{"formula": "the reaction Cu(hfac)(vtms)* → Cu(CF3C(O)CC(CF3)O)(vtms)* + H* on Al/Cu-terminated η2-CuAl(001) (axes b < c < a)", "case": "hfac: hexafluoroacetylacetonate, vtms: vinyltrimethylsilane, SiC5H12", "xc": "rev-vdW-DF2", "remark": "this method missed its lab check; the barrier may be too low, as DFT didn't follow the whole path; a much lower path may exist; it probably has a faster way to split", "reaction barrier measured from the adsorbed reactant [eV]": 1.91, "transition-state energy referenced to the vapour-phase reactant [eV]": -1.77}